Within optPBE-vdW, a neutral Mo antisite on the Al site (next to 8 Al and 4 Mo) in Mo₄NiCuAl₁₀ (Pmmm) (periodic cell with 32 atoms) is found to have a density of states N(E) averaged over approximately EF ± 0.4 eV of 0.463 states/eV per atom.

A neutral Ta antisite on the Nb site in Ta₃NbC₂N₂ (P6̄m2) (periodic cell with 32 atoms) was studied in HSE06, where its density of states N(E) averaged over approximately EF ± 0.4 eV equals 0.418 states/eV per atom.

Mg substituting for Nb in beta-Nb2C (P-31m) (1 in 18) was studied in PBEsol, where its density of states N(E) averaged over approximately EF ± 0.4 eV equals 0.512 states/eV per atom.

Within HSE06, a Ti substitutional on Sn in Zr₃SnN (Cmcm) (sublattice concentration 1/6) is found to have a density of states N(E) averaged over approximately EF ± 0.4 eV of 0.429 states/eV per atom.

Au at a substitutional site in A7 Sb (1.85% Au doping) was studied in r²SCAN+SOC, where its density of states N(E) averaged over approximately EF ± 0.4 eV equals 0.235 states/eV per atom.

GeSiC₃ (Cm) was studied in LDA, where its density of states N(E) averaged over approximately EF ± 0.4 eV equals 0.137 states/eV per atom.

Within PBEsol, a Cd substitutional on In in Pt₂InS₃ (P3̄m1) (25% Cd doping) is found to have a density of states N(E) averaged over approximately EF ± 0.4 eV of 0.250 states/eV per atom.

A Co substitutional on In (site 1 of 2) in In₃Te₄ (R3̄m) (sublattice concentration 1/12) was studied in r²SCAN+rVV10, where its density of states N(E) averaged over approximately EF ± 0.4 eV equals 0.294 states/eV per atom.